First-principles data

- NbVGa<sub>2</sub> (No. 123): r²SCAN total magnetic moment per atom 0.00 μB per atom
- MoMnRh<sub>2</sub> (No. 139): r²SCAN DOS at the Fermi level 0.80 per eV per atom